[transition-state theory on HSE06-D3(BJ)//r²SCAN+rVV10 with a CCSD(T) cluster correction] (101)-oriented SiO2 in the alpha-cristobalite phase with 4.9 surface F atoms per nm², etch step (*O)2SiF2 + COF2(g) → (*O)SiF3 + *OCOF (COF2 breaking the Si-O back bond; once the site has reacted with 1 HF), supercell cross-section 1.63 nm² (remark: r2SCAN+rVV10 missed its lab check on barriers): log10 of the rate of crossing the barrier in s⁻¹ (from the gas at 1 Torr, per free site, 25 °C) = -33.3, log10 of the rate of crossing the barrier in s⁻¹ (from the gas at 1 Torr, per free site, 250 °C) = -19.0, log10 of the rate of crossing the barrier in s⁻¹ (from the gas at 1 Torr, per free site, 600 °C) = -11.1, log10 of the rate constant of crossing the barrier in s⁻¹ (from the adsorbed state, 25 °C) = -25.7, log10 of the rate constant of crossing the barrier in s⁻¹ (from the adsorbed state, 250 °C) = -10.3
[transition-state theory on HSE06-D3(BJ)//r²SCAN+rVV10 with a ωB97M-V cluster correction] otherwise H-terminated Si(001)-(2×1), reaction GeCl2(g) → GeCl2* (addition to dangling bonds; the Ge atom bridges the two sites) at the two atoms of one dimer (bare Si and bare Si), periodic surface cell, 2.36 nm² (remark: r2SCAN+rVV10 missed its lab check on barriers; a barrierless path may exist; a lower path may exist): log10 of the rate of crossing the barrier in s⁻¹ (from the gas at 1 Torr, per free site, 1000 °C) = 4.1, log10 of the rate constant of crossing the barrier in s⁻¹ (from the adsorbed state, 400 °C) = 1.0, log10 of the rate constant of crossing the barrier in s⁻¹ (from the adsorbed state, 600 °C) = 3.7, log10 of the rate constant of crossing the barrier in s⁻¹ (from the adsorbed state, 800 °C) = 5.4, log10 of the rate constant of crossing the barrier in s⁻¹ (from the adsorbed state, 1000 °C) = 6.5